First-principles data

Compound & Space group & System & Method & Remark & Result \\
\hline
Pd$_4$Ag & R$\bar{3}$m, No. 166 & [11$\bar{2}$0] axis strained uniaxially by +2% & PET-OMAD-S (machine-learned potential) & - & volume 15.0 Å³/atom \\
UAu$_2$Ge$_2$ & I4/mmm, No. 139 & - & r²SCAN & not the ground state & energy of formation -0.25 eV/atom \\
Ba$_2$SnO$_4$ & Fddd, No. 70 & - & SG4 & - & mean electron mass 0.41 m_e \\
Na$_2$BaIrO$_4$ & I$\bar{4}$m2, No. 119 & - & GGA-PBEsol & - & net moment 0.00 μB/atom \\
NbW$_3$Ni$_4$Ge$_4$ & Pm, No. 6 & biaxially strained by -0.75% in the (001) plane & r²SCAN & - & longest distance from Ni to its first shell of neighbours 2.359 Å; strain normal to the (001) plane 0.767 % \\
In$_3$AlNP$_3$ & P3m1, No. 156 & - & MS-B86bl & - & energy of formation -0.11 eV/atom \\
Ca$_2$Au$_5$Al$_2$ & P4/mmm, No. 123 & biaxially strained by +1% in the (100) plane & PBEsol+D3(BJ) & doubtful & density of states within about 0.2 eV of the Fermi level 0.430 states/eV per atom \\
BaLuTe$_2$F & P4/mmm, No. 123 & - & HSE & - & lattice constant a 5.943 Å; lattice constant c 4.352 Å; density 6.337 g/cm³; mean distance to the nearest neighbour 2.795 Å \\
HfZrTi$_2$Cu$_4$Si$_8$ & I4mm, No. 107 & - & GGA-PBEsol & - & density of states within about 0.4 eV of the Fermi level 0.399 states/eV per atom \\
SrCa$_2$Te$_3$ & P$\bar{3}$m1, No. 164 & - & WC & - & energy of formation -1.68 eV/atom \\
CsMgAlP2 & C2/m & - & PET-MAD-S 1.6 (machine-learned potential) & without LO-TO splitting & top optical phonon 425 cm-1 \\
C$_2$H$_4$P$_4$ & Cc, No. 9 & - & rVV10 & - & computed smallest direct gap 1.354 eV \\
Pb$_4$Sn$_3$Te$_7$ & R3m, No. 160 & - & SevenNet-0 (machine-learned potential) & without LO-TO splitting & top optical phonon 139 cm-1 \\
V$_2$SnO$_6$ & P$\bar{3}$1m, No. 162 & antiferromagnetic order between adjacent (11$\bar{2}$0) planes & r²SCAN & - & computed band gap 0.20 eV \\
NaSbO$_3$ & Cmcm, No. 63 & [010] axis strained uniaxially by -1% & SevenNet-l3i5 (machine-learned potential) & - & energy relative to the unstrained cell 0.880 meV/atom; uniaxial stress, positive in tension -2.388 GPa \\
thiourea (CH$_4$N$_2$S) & Pnma, No. 62 & 4 GPa & SG4 & - & mean electron mass 1.26 m_e \\
NbCo$_2$Ir & Fm$\bar{3}$m, No. 225 & constrained to the NbCo$_2$Al lattice & DFT-LDA & - & net moment 0.39 μB/atom \\
SnSi7C2 & Cm & +1.6% biaxial strain in the (001) plane & r²SCAN & - & lattice constant a 12.18 Å; lattice constant b 3.682 Å; lattice constant c 8.898 Å; density 3.245 g/cm³; mean distance to the nearest neighbour 2.131 Å; shortest distance from Si to its first shell of neighbours 1.913 Å \\
LaNiNb$_2$O$_7$Cl & P4/mmm, No. 123 & - & PET-OMat-S (machine-learned potential) & - & elastic constant C44 29.79 GPa; Poisson's ratio (Hill average) 0.341; longitudinal speed of sound in a polycrystal 6.469 km/s; transverse speed of sound in a polycrystal 3.176 km/s; elastic Debye temperature 428.1 K \\
BaSr$_2$Bi$_2$O$_6$ & I4/mmm, No. 139 & - & GGA-PBEsol & - & mean electron mass 0.58 m_e \\
Ni2AgCu6Sn3 & Imm2 & at 20 GPa & WC & - & density of states within about 0.4 eV of the Fermi level 0.360 states/eV per atom \\
RhPt$_5$Cu$_4$ & P4/mmm, No. 123 & - & HSE & - & volume 13.8 Å³/atom \\
C14H14N4O6 & P-1 & - & r²SCAN+D3(BJ) & without LO-TO splitting & top optical phonon 3455 cm-1 \\
hexagonal K2ZrF6 & P-62m, No. 189 & constrained to the K2UF6 lattice & r²SCAN & - & elastic constant C33 86.61 GPa; elastic constant C44 13.08 GPa; Poisson's ratio (Hill average) 0.254; longitudinal speed of sound in a polycrystal 4.104 km/s; transverse speed of sound in a polycrystal 2.358 km/s; elastic Debye temperature 314.1 K \\